Formula; Space group; System; Theory; Result
Al7GaN7As; Pm; scandium dopant on an aluminum site (Sc_Al) (site 1 of 7), 1-in-14 replacement; DFT (PBEsol); calculated energy gap between occupied and unoccupied states 0.000 eV
Pt3Pd2Zn4; P-3m1; (0001) surface, 8.0 Å film; HISS; calculated E_g 0.00 eV
Zn2Hg2S3Se(010) surface; Cm; thickness t = 8.0 Å; DFT (PBEsol); specific surface energy 0.28 J m⁻²
Sr3Ir2Ga4; C2/m; La substituting for Sr (15-fold site), 1 in 12; DFT (r2SCAN); "lattice constant a 11.45 angstrom; length of lattice vector b 4.455 angstrom; unit-cell edge length c 8.608 angstrom; ⟨d⟩ from the doped site to its 15 NNs 3.395 angstrom; change in average atomic volume -0.631 %"